Computed values

| formula | symmetry | case | theory | remark | result |
|---|---|---|---|---|---|
| InGaZnO4 (R3m) doped with tungsten to 4.9×10²⁰ atoms/cm³ (4% of the zinc sites) | - | crystal with Ga and Zn in separate layers, periodic array of neutral dopants, at the undoped r2SCAN lattice, site symmetry 3m, no spin-orbit coupling | LAK on r2SCAN geometries | not checked against measurements | average energy of the next-to-lowest majority-spin W d band within the conduction band, from the valence band edge 4.45 eV; lower band edge of the next-to-lowest majority-spin W d level inside the conduction band, above EV 4.41 eV; highest energy of the second majority-spin W d-like level from the bottom in the conduction band above the top of the valence band 4.50 eV; occupation of the second-lowest W-d state within the conduction band (majority-spin channel) 0.0 %; share on W of the second-lowest majority-spin W d level in the conduction band 47 % |
| amorphous In-Ga-Zn oxide (In:Ga:Zn = 5:1:6) | - | O atom (bonded to 1 In, 1 Ga and 1 Zn; to 1 In, 1 Ga and 2 Zn without the defect; 1.76 Å from the defect) at interstitial H (charge -1; as a hydroxyl; nearest metals Zn at 2.3 Å, Zn at 2.4 Å, Zn at 2.5 Å, In at 2.9 Å and Zn at 2.9 Å) | HSE06 on r2SCAN geometries | such values missed their lab check; a learned potential made the glass; it may ionize in a larger cell; metals trap two of the electrons, and in HSE06 such forms are almost never as stable as charge +1; includes a lasting rearrangement of the glass | oxygen-17 quadrupolar coupling C_Q 5.06 MHz |
| gaseous Ru(dmae)2 | - | name: bis(2-dimethylaminoethoxo)ruthenium | G0W0@ωB97X-D3(BJ)//ωB97X-D3(BJ) | not checked against measurements; a ground state's spin is unsure | BE of occupied level 1 (levels counted from the highest, degeneracies grouped) 6.1 eV; BE of occupied level 2 (levels counted from the highest, degeneracies grouped) 6.5 eV; BE of occupied level 3 (levels counted from the highest, degeneracies grouped) 6.5 eV; BE of occupied level 4 (levels counted from the highest, degeneracies grouped) 7.1 eV; BE of occupied level 5 (levels counted from the highest, degeneracies grouped) 7.2 eV; BE of occupied level 6 (levels counted from the highest, degeneracies grouped) 7.4 eV |
| monoclinic hafnia | P21/c, no. 14 | complex of a scandium-for-hafnium substitution and a tantalum-for-hafnium substitution, charge 0, atom: Ta with 7 O at 1.93 to 2.22 Å, part of the defect | HSE06 ΔSCF on r2SCAN geometries | such values missed their lab check, which had only other elements; the frozen core may make Ta's shifts 10 to 20% too large | Ta 4f XPS chemical shift vs. Ta on the Hf site (q = +1) -0.29 eV |
| pyridine adsorbed on fluorinated monoclinic ZrO2(001), with 7.5 bridging F per nm² | - | coverage 0.93 per nm², intact | r2SCAN+rVV10 | - | min. d(N–Zr), adsorbate N to surface Zr 2.41 Å |
| added oxygen atom in amorphous Cu50Zr50 | - | mean over cells, most stable site half filled in equilibrium with ideal triplet O2 gas | PBEsol on rescaled r2SCAN geometries | not checked against measurements; a site's energy may be too low, if the glass itself settled; a most stable site has a host atom moved to another place, and a lower one may have been missed; a learned potential made the glass | log10 gas pressure (bar, 25 °C) -183.1; log10 gas pressure (bar, 100 °C) -144.5; log10 gas pressure (bar, 400 °C) -76.2 |
| bare C54-TiSi2(001) | - | Zr atom (in C9H17N2Zr; bonded to 2 N and 5 C, and to 2 Si and Ti of the surface) of reacted ZrCp(NMe2)3 (split into C9H17N2Zr (on Si and Ti) and C2H6N (on Ti)), coverage 0.64 per nm² | RPBE ΔSCF on r2SCAN+rVV10 geometries | its lab check passed, but had no case like this; the thin slab distorts; the surface is metastable, as it has a lower form; its calibration, in a metal, may not carry over; other products may be lower; less sure for a transition metal in a compound | Zr 3d5/2 binding energy (referenced to the Fermi level, calibrated to one measured line) 179.98 eV |
| AlN(10-10), with one OH on each top Al and one H on each top N | - | band of the bend of NH bonded to three Al (the higher in wavenumber of 2 such; one mode per cell) at the reacting site before the step O-H* + HfCl4 → O-HfCl3* + HCl, 0.9 nm² cell | DFT-PBEsol | not checked against measurements; rough, from few k-points | in-plane infrared intensity Ix + Iy per cell 150 km/mol |
| the reactant complex of the gas-phase protolysis Al(C2H5)Cl2 + HCl → AlCl3 + C2H6 | - | singlet | ωB97X-D3(BJ) | - | ΔS(298 K, 1 bar) relative to separated reactants -123.1 J/(mol K); net charge of the first reactant fragment from Hirshfeld population analysis -0.24 e |
| CuAu-type As2GaIn | - | palladium-for-gallium substitution, net spin 0 μB at charge +1 and 1 μB at charge 0 | DD-r2SCAN | - | mass-weighted displacement ΔQ between charge states +1 and 0 1.20 amu^½ Å; largest single-atom relaxation between charge states +1 and 0 0.04 Å |
| iodine-doped ZnTe (F-43m) with a dopant concentration of 5.6×10²⁰ atoms/cm³ (3.12% of the tellurium replaced) | - | periodic array of neutral dopants, at the undoped r2SCAN+rVV10 lattice, no spin-orbit coupling | TASK on r2SCAN geometries | not checked against measurements; the sampled k-points may miss some valleys | Fermi level relative to the conduction band minimum of the undoped host at the same electron concentration with a jellium background 0.476 eV |
| MeSH adsorbed on Si(111), with one H on each top Si atom | - | coverage 0.87 per nm², intact | r2SCAN+rVV10 | not checked against measurements | adsorption energy (negative if bound) -0.20 eV |
| AlN in the flat-layer P6_3/mmc-type hexagonal structure (planarity imposed), with Be on 25% and Sn on 25% of cation sites | - | stress-free, one quasi-random Al24Be12Sn12N48 cell | r2SCAN+rVV10 | the same calculation in HSE06 missed its lab check | calculated band-gap energy (counting any defect levels) 0.80 eV |
| dititanium nitride | P42/mnm, no. 136 | interstitial argon (Ar_i) diffusion, at the highest saddle for diffusion along [001], Ar next to 8 Ti and 4 N | DFT-r2SCAN | - | minimum Ar-Ti distance 2.31 Å; minimum Ar-N distance 2.62 Å; Ar offset from the nearest ideal Ti position 1.93 Å; argon hopping distance 1.21 Å |
| 4H-silicon carbide | - | osmium-for-silicon substitution, 4H polytype, charge +1, spin 1/2, on the quasi-cubic site of Si, about Cs symmetry, nucleus: Os with 4 C at 1.95 to 1.98 Å, part of the defect and with the most spin | PBEsol on HSE06 geometries | transition-metal guests' couplings missed their lab check; the orbital term is left out, and may be large; the isotropic part lacks core polarization | ¹⁸⁹Os anisotropic hyperfine parameter b (A∥ = a + 2b) -60.9 MHz |
| non-crystalline Ga-Zn oxide of metal composition Ga:Zn = 1:5 | - | Zn atom (bonded to 4 O; to 3 O without the defect; 3.46 Å from the defect) at an O vacancy holding one H (charge +1; as H on metal; the missing O was bonded to 2 Ga and 1 Zn; nearest metals Ga at 1.9 Å, Ga at 2.0 Å, Zn at 2.6 Å, Zn at 3.0 Å and Zn at 3.4 Å) | DFT-r2SCAN | such values missed their lab check; a learned potential made the glass; the sign means little, as η is near 1 | C_Q(⁶⁷Zn) 36.3 MHz; EFG asymmetry parameter η 1 |
| outward diffusion of Cl at the Al-terminated Al3Ti(110) surface | - | 1.4 Cl atoms/nm², from its most stable site 2.15 to 5 Å deep to that on the surface | rev-vdW-DF2 | not checked against measurements; metastable, as a structure with a displaced host atom lies over 1 eV lower; the saddle leads to a state with a displaced host atom; not the effective barrier, as the route passes a lower minimum that would trap the atom | energy of the saddle point relative to the starting site, without zero-point energy 0.03 eV |
| MgF2(110) | - | ligand transfer F* + Sn(acac)2 → acac* + SnF(acac), which hands acac to a top Mg atom (originally bonded to 5 F), 1.58 nm² cell | r2SCAN+rVV10 | not checked against measurements | ΔE_ads before reaction (negative if bound) -1.45 eV; energy change of reaction, separated reactants to products after desorption -0.58 eV; energy change from the separated reactants to the products as adsorbed, desorption not included -1.03 eV; E_des(product) 0.45 eV |
| aqueous conversion of [Ce(C10H12N2O8)(OH)]²⁻ (roughly pentagonal bipyramidal, doublet, ligand bound by 2 amine N and 4 carboxyl O) to [Ce(C10H12N2O8)(OH)(H2O)]²⁻ (dodecahedral, doublet, ligand bound by 2 amine N and 4 carboxyl O) | - | balanced by liquid water; ligand, in any protonation state: ethylenediaminetetraacetate | r2SCAN-D4/SMD//B3LYP-D4 with no outer waters | not checked against measurements; Ce's f orbital was held fixed, which can move it by several kJ/mol | ΔG° at 25 °C 7.1 kJ mol⁻¹ |
| underdense amorphous InGaZnO4 of density 5.53 g/cm³ | - | O atom (bonded to 1 In and 3 Zn; 3.72 Å from the defect) at interstitial H (charge +1; as a hydroxyl; nearest metals Zn at 2.4 Å, Ga at 2.7 Å, Zn at 2.8 Å, Ga at 2.8 Å and Zn at 2.9 Å) | DFT-r2SCAN | such values missed their lab check; a learned potential made the glass; the sign means little, as η is near 1 | oxygen-17 quadrupolar coupling C_Q 3.03 MHz; EFG asymmetry parameter η 0.90 |
| perovskite SrTiO3 with 1 Bi_Sr and 1 Na_Sr substitutions in 8 formula units | - | lowest arrangement found, stress-free, space group P1, pseudocubic axes a ≤ b ≤ c | r2SCAN+rVV10 | not checked against measurements; functionals give different space groups; omits the quantum motion that keeps real SrTiO3 non-polar; includes local shifts around the defects | average polar shift of Ti in the a direction 0.057 Å; average Ti polar off-centering along b 0.008 Å; mean polar displacement Δ_Ti along c 0.115 Å |
| Ag3Sn | Pmmn | D0a structure, axes b < c < a, in shear on (001) along [010], other stresses relaxed | DFT-r2SCAN | - | length of the most stretched Ag–Sn bond at 0% shear strain 2.994 Å; length of the most stretched Ag–Sn bond at 1.4% shear strain 3.016 Å; length of the most stretched Ag–Sn bond at 3.5% shear strain 3.058 Å; length of the most stretched Ag–Sn bond at 7% shear strain 3.141 Å; length of the most stretched Ag–Sn bond at 8.8% shear strain 3.191 Å; length of the most stretched Ag–Sn bond at 10.5% shear strain 3.243 Å |
| N3Ta4 | I4/mmm, no. 139 | F trapped at a vacancy of N, the lowest of the inequivalent N sites, F next to 5 Ta and 4 N | DFT-r2SCAN | - | minimum F-Ta distance 2.06 Å; minimum F-N distance 2.62 Å; F offset from the closest perfect-lattice N position (a vacancy) 0.64 Å |
| non-crystalline In–Ga–Zn oxide with [In]:[Ga]:[Zn] = 2:1:2 | - | In atom (bonded to 5 O; to 6 O without the defect; 3.90 Å from the defect) at an O vacancy holding one H (charge -1; as H on metal; the missing O was bonded to 1 In, 1 Ga and 1 Zn; nearest metals Ga at 1.8 Å, Zn at 1.9 Å, Zn at 2.5 Å, In at 2.7 Å and Ga at 3.6 Å) | LAK on r2SCAN geometries | such values missed their lab check, which had only other elements; a learned potential made the glass; it may ionize in a larger cell; metals trap two of the electrons, and in HSE06 such forms are almost never as stable as charge +1 | QCC C_Q for In-115 -180 MHz |
| aqueous cleavage of the Si-O bond of Si(OH)2-O in the ring Si(OH)2O(SiH2O)2 (a cluster model of strained SiO2) by HF2⁻ with NH4⁺ | - | 3 further explicit waters, etchant at 1 mol/L, its parts already together, associative path | r2SCAN-D4/SMD//B3LYP-D4 | this method missed its lab check | reactant-complex free energy at 25 °C, referenced to the free reactants 2.7 kJ mol⁻¹; G(TS1) − G(separated reactants) for Si–F bond formation with H transfer at 25 °C 31.6 kJ mol⁻¹; Gibbs free energy of the intermediate (adduct) relative to the separated reactants at 25 °C 18.7 kJ mol⁻¹; G_rel of the second TS (Si–O bond rupture with 2 H transfers, 25 °C, isolated reactants = 0) 41.2 kJ mol⁻¹; ΔG of the product complex vs. separated reactants (25 °C) -11.1 kJ mol⁻¹ |
| non-crystalline In–Ga–Zn oxide with [In]:[Ga]:[Zn] = 2:3:1 | - | O atom (bonded to 3 In and 1 Zn at 1.98 to 2.24 Å), defect-free, quenched sample 3 | HSE06 on r2SCAN geometries | such values missed their lab check; a learned potential made the glass | oxygen-17 quadrupolar coupling C_Q 2.25 MHz |
| Al(CH3)3* dissociation to Al(CH3)2* + CH3* on NiAl(100)-Al | - | - | RPBE//rev-vdW-DF2 | it probably has a faster way to split; an earlier saddle may be higher; the top lies below the separated reactants or products | activation energy from the adsorbed reactant -0.05 eV; ETS relative to the gas-phase reactant -0.55 eV |
| hexagonal lanthana | P-3m1, no. 164 | vanadium-for-lanthanum substitution, charge +1, spin 1/2, about Cs symmetry, nucleus: La with 7 O at 2.36 to 2.64 Å, 4.0 Å from the atom with the most spin, mean of 2 alike | r2SCAN on HSE06 geometries | - | integrated spin magnetization in the atom's Voronoi volume 0.000 electrons |
| SiHCl3(ads) → SiCl3(ads) + H(ads) on NbSi2(10-12) (Si termination, Br precoverage 6.5 nm⁻²) | - | 1.53 nm² cell | harmonic transition-state theory on optB88-vdW//rev-vdW-DF2 | the same calculation in rev-vdW-DF2 missed its lab check on clean surfaces' barriers; the surface itself rearranges; the barrier may be too high, as the path starts above the reactants' lowest state; the layer rearranges into a higher form than its reference, and a lower one may exist; may be too fast, as any rise to the separated fragments isn't counted | lg(k_fwd/s⁻¹) at 200 °C -3.4; lg(k_fwd/s⁻¹) at 300 °C -0.8; lg(k_fwd/s⁻¹) at 400 °C 1.0 |
| reaction Al(N(CH3)2)2I* → Al(N(CH3)2)2* + I* on Al/Cu-terminated θ-CuAl2(101) | - | - | harmonic transition-state theory on rev-vdW-DF2 | this method missed its lab check on barriers | lg(k_fwd/s⁻¹) at 200 °C 7.8; lg(k_fwd/s⁻¹) at 300 °C 8.7; lg(k_fwd/s⁻¹) at 400 °C 9.4; log10 of the reverse rate constant in s⁻¹ at 300 °C, per site at unit coverages 9.7; log10 of the reaction probability per gas-surface collision at 300 °C 0.0 |
| subsurface interstitial H under the Pd(100) surface | - | 1.6 H atoms/nm², most stable site 2.15 to 4.3 Å deep | RPBE on rescaled rev-vdW-DF2 geometries | - | absorption energy of H relative to ½ H2(g) (negative = exothermic) 0.06 eV |
| Ga substituting for one N atom in the first atomic plane of the N-terminated (10-11) surface of TaN in the ε phase | - | Ga relaxes off the site | r2SCAN+rVV10 on rescaled rev-vdW-DF2 geometries | the same calculation in rev-vdW-DF2 missed its lab check on pure metals; metastable, as the impurity lies lower away from the site | substitution energy of Ga for N, Ga from gaseous GaH3 minus 3/2 H2, N returned to gaseous NH3 minus 3/2 H2 0.45 eV; seg. energy (ref. like site at depth 4.8 Å, negative favors this site) -5.37 eV |